Computed values

Task: estimate the result of a mean-field microkinetic model on optB88-vdW//rev-vdW-DF2 (worse than guessing on published processes) for thermal ALD of Ni on Ni(111) from Ni(dmap)2, then O2, then H2 (doses: 10 Pa for 2 s then 100 Pa for 10 s then 100 Pa for 10 s, with 5 s purges, dmap: 1-dimethylamino-2-propoxide) (remark: this model missed its lab check; the model has no sink for the precursor's carbon, so any that stays limits growth; self-limited growth, with solid C favoured; not yet steady).
Answer: net Ni growth per cycle (100 °C) 9.0 atoms/nm²

Task: estimate the result of a mean-field microkinetic model on optB88-vdW//rev-vdW-DF2 (worse than guessing on published processes) for thermal NiCl<sub>2</sub>–SiH<sub>2</sub>I<sub>2</sub> ALD of NiSi onto a NiSi(010) slab terminated by both Ni and Si (axes b < a < c) (doses: 10 Pa for 2 s then 100 Pa for 10 s, with 5 s purges) (remark: this model missed its lab check; growth may be false or begin too cold, as the functionals may put it too far downhill; growth from the precursor alone may be false; some by-products' volatility is assumed; saturation is unsure, as dense layers rebuild the surface; unlimited, CVD-like growth from an endless supply of gas, off the film's composition, with solid NiCl2 favoured).
Answer: net Ni growth per cycle (200 °C) 0.21 atoms/nm² and net Si growth per cycle (200 °C) 0.052 atoms/nm²